## SiCl3OH_ads → SiCl2OH_ads + Cl_ads on silicon-terminated tetragonal WSi2(112)
optB88-vdW//rev-vdW-DF2 results
remark: the same calculation in rev-vdW-DF2 missed its lab check
reaction barrier measured from the adsorbed reactant: 0.59 eV
Ea,app (from the gas-phase reactant): -0.04 eV